Simulation summary

## BaCu₂(TeO₃)₂Cl₂ (space group P2₁)
DFT (r2SCAN) results
formation energy per atom: -1.4 eV atom⁻¹

## ScMgZrAg (space group P4mm)
DFT (r2SCAN) results
formation energy per atom: -0.1 eV atom⁻¹

## AgBSe₂ (space group P1̄)
r2SCAN+rVV10 results
formation energy per atom: 0.0 eV atom⁻¹

## scheelite-type NaCeMo₂O₈ (space group I4̄)
r2SCAN+U results
formation energy per atom: -2.5 eV atom⁻¹

## Sr₂BiGaO₆ (space group P2₁/c)
DFT (r2SCAN) results
formation energy per atom: -2.2 eV atom⁻¹

## YPtAg2 (space group I4/mmm)
DFT (r2SCAN) results
formation energy per atom: -0.6 eV atom⁻¹

## Cs₃GeAsSe₅ (space group P2₁/c)
r2SCAN+rVV10 results
formation energy per atom: -1.0 eV atom⁻¹

## Sr₂MgAu₃Sn₄ (space group P4̄m2)
DFT (r2SCAN) results
formation energy per atom: -0.6 eV atom⁻¹

## Sr₂TcO₃N (space group Cmcm)
DFT (r2SCAN) results
formation energy per atom: -2.2 eV atom⁻¹

## Gd₂LuSbO₇ (space group Imma)
DFT (r2SCAN) results
formation energy per atom: -3.2 eV atom⁻¹

## Li₃CuNp₂Se₆ (space group C2/m)
DFT (r2SCAN) results
formation energy per atom: -1.3 eV atom⁻¹

## K₃Ce₂AcSe₆ (space group C2/m)
r2SCAN+rVV10 results
formation energy per atom: -2.0 eV atom⁻¹

## RbGdHgS₃ (space group Cmcm)
r2SCAN+rVV10 results
formation energy per atom: -1.5 eV atom⁻¹

## Sc₄Rh₂PdCu (space group R3̄m)
DFT (r2SCAN) results
formation energy per atom: -0.8 eV atom⁻¹

## wöhlerite (Na₂Ca₄ZrNbSi₄O₁₇F)
DFT (r2SCAN) results
formation energy per atom: -3.2 eV atom⁻¹

## Pd₃Te₂ (space group Ibam)
DFT (r2SCAN) results
formation energy per atom: -0.3 eV atom⁻¹